Simulation summary

compound  system  functional  remark  result
bare Mo(110)  reaction Mo(C6H6)2 → C12H11Mo* + H* (by C-H scission) at a full inhibitor layer of bis(dimethylamino)dimethylsilane (bound by SiMe2(NMe2)2 → SiC6H17N2* + ½ H2; 2.0 per nm²), 1.54 nm² cell, gas at 10 Pa  transition-state theory on r2SCAN+rVV10  not checked against measurements; a structure isn't fully relaxed; an unconfirmed saddle; assumes that the H is carried off; the inhibitors move aside, over an unknown barrier; with estimated vibrations  log10(net TOF / s⁻¹) at 150 °C, without competing reactions -12.1; log10(net TOF / s⁻¹) at 250 °C, without competing reactions -10.0; log10(net TOF / s⁻¹) at 350 °C, without competing reactions -8.5
clean RuO2 (110) facet  reaction H2 → H* + H*, A = 1.18 nm², P = 10 Pa  transition-state theory on optB88-vdW//r2SCAN+rVV10  r2SCAN+rVV10 missed its lab check on barriers; its electronic state is in doubt; r2SCAN+rVV10's magnetism here may be an artefact; the product can fall back, so it assumes a further step that takes 1 s  log10(net TOF / s⁻¹) at 150 °C, without competing reactions -1.1; log10(net TOF / s⁻¹) at 250 °C, without competing reactions -2.9; log10(net TOF / s⁻¹) at 350 °C, without competing reactions -4.1; log10(net TOF / s⁻¹) at 450 °C, without competing reactions -5.0
bare Pt(111)  reaction HfCl4 → HfCl3* + Cl* at a full inhibitor layer of 3-hexyne (bound by hexyne → C6H9* + ½ H2; 3.0 per nm²), less one molecule per cell,, 1.67 nm² cell, gas at 10 Pa  transition-state theory on r2SCAN+rVV10  not checked against measurements; the product can fall back, so it assumes a further step that takes 1 s; with estimated vibrations  log10(net TOF / s⁻¹) at 150 °C, without competing reactions -4.0; log10(net TOF / s⁻¹) at 250 °C, without competing reactions -3.1; log10(net TOF / s⁻¹) at 350 °C, without competing reactions -3.8
methylated amorphous SiO2 (a model of SiOCH), with 2.8 Si-CH3 and 1.4 OH per nm²  reaction O-[C3H9Si]* + AlCl3 → O-AlCl2* + [C3H9Si]Cl at a full inhibitor layer of (dimethylamino)trimethylsilane (bound by SiMe3(NMe2) + H* → SiC3H9* + C2H7N; 0.7 per nm²), 1.45 nm² cell, gas at 10 Pa  transition-state theory on rev-vdW-DF2//r2SCAN+rVV10  not checked against measurements; one patch of a glass that a learned potential made; the slab may have a lower form; with estimated vibrations  log10(net TOF / s⁻¹) at 150 °C, without competing reactions -4.3; log10(net TOF / s⁻¹) at 250 °C, without competing reactions -3.7; log10(net TOF / s⁻¹) at 350 °C, without competing reactions -3.2
bare Ru(0001)  reaction AlMe3 → AlCH3* + CH3* + CH3* (in which further bonds part too; AlMe3 = trimethylaluminium), 1.01 nm² cell, gas at 10 Pa  transition-state theory on rev-vdW-DF2//r2SCAN+rVV10  this method missed its lab check on sticking probabilities; an upper limit; no saddle was found; other bonds change too  log10(net TOF / s⁻¹) at 150 °C, without competing reactions 4.5; log10(net TOF / s⁻¹) at 250 °C, without competing reactions 4.4; log10(net TOF / s⁻¹) at 350 °C, without competing reactions 4.4; log10(net TOF / s⁻¹) at 450 °C, without competing reactions 4.4
bare Cu(111) surface  reaction toluidine → C7H8N* + H* (by C-H scission; toluidine = p-toluidine), A = 0.88 nm², P = 10 Pa  transition-state theory on rev-vdW-DF2//r2SCAN+rVV10  this method missed its lab check on sticking probabilities; assumes that the H is carried off  log10(net TOF / s⁻¹) at 150 °C, without competing reactions -4.7; log10(net TOF / s⁻¹) at 250 °C, without competing reactions -4.0; log10(net TOF / s⁻¹) at 350 °C, without competing reactions -3.5; log10(net TOF / s⁻¹) at 450 °C, without competing reactions -3.1
a-Al2O3 with an OH site density of 7.2 sites/nm²  reaction O-H* + MoO2Cl2 → O-MoO2Cl* + HCl at a full inhibitor layer of benzotriazole (bound by benzotriazole + OH* → C6H4N3* + H2O; 3.6 per nm²), A = 1.11 nm², P = 10 Pa  transition-state theory on HSE06-D3(BJ)//r2SCAN+rVV10  not checked against measurements; one patch of a glass that a learned potential made; the slab has a lower form; with estimated vibrations  log10(net TOF / s⁻¹) at 250 °C, without competing reactions -10.9; log10(net TOF / s⁻¹) at 400 °C, without competing reactions -8.8; log10(net TOF / s⁻¹) at 550 °C, without competing reactions -7.4
hydroxylated monoclinic ZrO2(-111), with 4.5 bridging OH per nm²  reaction [C4H9S]* + MoO2Cl2 → Cl* + [C4H9S]MoO2Cl at a full inhibitor layer of butanethiol (bound by BuSH + OH* → C4H9S* + H2O; 3.0 per nm²), less one molecule per cell,, 1.33 nm² cell, gas at 10 Pa  transition-state theory on rev-vdW-DF2//r2SCAN+rVV10  not checked against measurements; no saddle was found; the adsorbed product is only the whole precursor, with a bridging ligand; the products lie above the transition state; with estimated vibrations  log10(net TOF / s⁻¹) at 250 °C, without competing reactions 0.8; log10(net TOF / s⁻¹) at 400 °C, without competing reactions 4.1; log10(net TOF / s⁻¹) at 550 °C, without competing reactions 4.1
amorphous HfO2 with 6.7 OH per nm²  reaction Hf(NMe2)4 → HfC8H24N4(H)* (in which the surface's O-H bond parts, with what it took from the surface in brackets; Hf(NMe2)4 = tetrakis(dimethylamido)hafnium) at a full inhibitor layer of trimethoxy(propyl)silane (bound by Si(nPr)(OMe)3 + H* → SiC5H13O2* + CH4O; 2.5 per nm²), less one molecule per cell,, 1.19 nm² cell, gas at 10 Pa  transition-state theory on ωB97M-V//r2SCAN+rVV10  not checked against measurements; one patch of a glass that a learned potential made; the product can fall back, so it assumes a further step that takes 1 s; with estimated vibrations  log10(net TOF / s⁻¹) at 150 °C, without competing reactions -9.3; log10(net TOF / s⁻¹) at 250 °C, without competing reactions -11.5; log10(net TOF / s⁻¹) at 350 °C, without competing reactions -13.0
β-Si3N4(0001) with 6.0 OH/nm² and 6.0 NH/nm²  reaction O-H* + Ru(acac)2(CO)2 → O-Ru(acac)(CO)2* + Hacac (Ru(acac)2(CO)2 = bis(acetylacetonato)dicarbonylruthenium), A = 1.50 nm², P = 10 Pa  transition-state theory on HSE06-D3(BJ)//r2SCAN+rVV10  r2SCAN+rVV10 missed its lab check on sticking probabilities; the saddle may be that of another motion; the slab has a lower form  log10(net TOF / s⁻¹) at 150 °C, without competing reactions -4.8; log10(net TOF / s⁻¹) at 250 °C, without competing reactions -4.3; log10(net TOF / s⁻¹) at 350 °C, without competing reactions -4.0; log10(net TOF / s⁻¹) at 450 °C, without competing reactions -3.8
bare Co(0001)  reaction Ru(EtCp)2 → Ru(EtCp)* + EtCp* (Ru(EtCp)2 = bis(ethylcyclopentadienyl)ruthenium) at a full inhibitor layer of aniline (bound by aniline → C6H6N* + ½ H2; 2.0 per nm²), less one molecule per cell,, 1.47 nm² cell, gas at 10 Pa  transition-state theory on rev-vdW-DF2//r2SCAN+rVV10  not checked against measurements; from a constrained structure, not a true saddle; the product can fall back, so it assumes a further step that takes 1 s; the top may be a constrained point on the way into the layer; with estimated vibrations  log10(net TOF / s⁻¹) at 150 °C, without competing reactions 3.2; log10(net TOF / s⁻¹) at 250 °C, without competing reactions 1.1; log10(net TOF / s⁻¹) at 350 °C, without competing reactions -1.1
silicon (100)-(2×1) surface in which every dimer carries one NH2 group and one hydrogen atom (NH2 always on the same side of the row)  reaction N-H* + SiMe3(NMe2) → N-SiMe3* + HNMe2 (SiMe3(NMe2) = (dimethylamino)trimethylsilane), A = 1.18 nm², P = 10 Pa  transition-state theory on optB88-vdW//r2SCAN+rVV10  r2SCAN+rVV10 missed its lab check on sticking probabilities  log10(net TOF / s⁻¹) at 150 °C, without competing reactions -10.1; log10(net TOF / s⁻¹) at 250 °C, without competing reactions -8.7; log10(net TOF / s⁻¹) at 350 °C, without competing reactions -7.7; log10(net TOF / s⁻¹) at 450 °C, without competing reactions -7.0